{"compound": "θ-Al2O3", "system": "vacancy-silicon pair (V_O–Si_Al), charge 0, spin 1/2, on the Al site with 4 O at a mean 1.77 Å and the O site with 3 Al at a mean 1.79 Å, about C1 symmetry, nucleus: Al with 3 O at 1.81 to 1.87 Å and 1 Si at 2.45 Å, 2.99 Å from the atom with the most spin", "method": "HSE06 hybrid DFT", "remark": "the isotropic part lacks core polarization", "smallest-magnitude principal value of the ²⁷Al hyperfine tensor [MHz]": 26.8, "intermediate-magnitude principal component of A(²⁷Al) [MHz]": 30.6, "²⁷Al principal hyperfine constant A_ii (largest in magnitude) [MHz]": 82.1}
{"compound": "AlN", "system": "gold at the aluminum position, charge -1, spin 1/2, about C3v symmetry, nucleus: Al with 4 N at 1.84 to 1.91 Å, 3.09 Å from the atom with the most spin, mean of 3 alike", "method": "HSE06 hybrid DFT", "remark": "the isotropic part lacks core polarization", "smallest-magnitude principal value of the ²⁷Al hyperfine tensor [MHz]": 1.28, "intermediate-magnitude principal component of A(²⁷Al) [MHz]": 1.86, "²⁷Al principal hyperfine constant A_ii (largest in magnitude) [MHz]": 3.93}
{"compound": "ZrHfO4", "space_group": "#7", "system": "fluorine-aluminum pair (F_O–Al_Hf), polar orthorhombic phase, Hf and Zr in alternate (001) planes, charge +1, spin 1/2, on the O site with 2 Hf and 1 Zr at a mean 2.11 Å, about C1 symmetry, nucleus: Al with 5 O at 1.84 to 1.96 Å, part of the defect, 1.96 Å from the atom with the most spin", "method": "HSE06 hybrid DFT", "remark": "a lower, rearranged state exists; the isotropic part lacks core polarization", "smallest-magnitude principal value of the ²⁷Al hyperfine tensor [MHz]": -22.5, "intermediate-magnitude principal component of A(²⁷Al) [MHz]": -25.2, "²⁷Al principal hyperfine constant A_ii (largest in magnitude) [MHz]": -25.4}
{"compound": "C", "space_group": "Fd-3m", "system": "Al on C's site next to a vacancy of C, charge -2, spin 1/2, about C2h symmetry, nucleus: Al with 6 C at 2.00 to 2.02 Å, part of the defect, 2.02 Å from the atom with the most spin", "method": "HSE06 hybrid DFT", "remark": "the isotropic part lacks core polarization", "smallest-magnitude principal value of the ²⁷Al hyperfine tensor [MHz]": -71.5, "intermediate-magnitude principal component of A(²⁷Al) [MHz]": -75.3, "²⁷Al principal hyperfine constant A_ii (largest in magnitude) [MHz]": -78.6}